formula & symmetry & case & method & remark & ²⁹Si isotropic hyperfine coupling constant [MHz] & silicon-29 dipolar hyperfine coupling constant (A∥ − A$_{iso}$)/2 [MHz] \\
\hline
4H-SiC & P63mc & interstitial Ru, 4H polytype, charge -1, spin 1/2, about C1 symmetry, nucleus: Si with 4 C at 1.86 to 2.00 Å and 1 Ru at 2.29 Å, 2.29 Å from the atom with the most spin & PBEsol on HSE06 geometries & the isotropic part lacks core polarization & 9.02 & -0.39 \\
c-elemental silicon & - & O–Te complex (O$_{\mathrm{i}}$–Te$_{\mathrm{Si}}$), charge +1, spin 1/2, about Cs symmetry, nucleus: Si with 4 Si at 2.35 to 2.36 Å, 5.78 Å from the atom with the most spin, mean of 2 alike & HSE06 & probably depends on the cell's size; the isotropic part lacks core polarization & -22.8 & -0.34 \\
beta-trisilicon tetranitride & P6$_{3}$/m & Si–Si complex (Si$_{\mathrm{N}}$–Si$_{\mathrm{N}}$), charge -1, spin 1/2, on the N site with 3 Si at a mean 1.73 Å and the N site with 3 Si at a mean 1.73 Å, about C1 symmetry, nucleus: Si with 4 N at 1.73 to 1.74 Å, 5.29 Å from the atom with the most spin & PBEsol on HSE06 geometries & this charge is never the stable one; the isotropic part lacks core polarization & -33.7 & -1.71 \\
alpha-quartz silicon(IV) oxide & P3$_{2}$21 & S–Ga complex (S$_{\mathrm{O}}$–Ga$_{\mathrm{Si}}$), charge +2, spin 1/2, about C1 symmetry, nucleus: Si with 3 O at 1.58 to 1.60 Å and 1 S at 2.35 Å, 2.35 Å from the atom with the most spin & HSE06 & the isotropic part lacks core polarization & 19.9 & 0.81 \\